GeAsSe in No. 52, B<sub>i</sub>; r²SCAN+rVV10 (remark: the spin is unsure; a lower state may be missing); on-site magnetic moment of B in the -2 charge state, integrated over the PAW sphere: 0.00 μB